Simulation summary

* cesium zirconium tungsten oxide Cs₂ZrW₃O₁₂ (C2): r²SCAN shifted to the HSE06 gap onset of direct absorption at 1 per μm 4.64 eV, calculated onset above band gap 0.24 eV, onset of direct absorption at 10 per μm 5.16 eV, direct absorption at 589 nm 0.00 per μm, efficiency of an ideal solar cell 0.5 μm thick by direct absorption 0.0 %
* moganite (O₂Si) (C2/c): r²SCAN shifted to the HSE06 gap onset of direct absorption at 1 per μm 9.21 eV, calculated onset above band gap 1.44 eV, onset of direct absorption at 10 per μm 9.56 eV, direct absorption at 589 nm 0.00 per μm, efficiency of an ideal solar cell 0.5 μm thick by direct absorption 0.0 %